Computed values

With isotropic Eliashberg theory in PBEsol, we obtain for MoRe3O8 (P2) a Tc (isotropic Migdal–Eliashberg) of 0.0 K.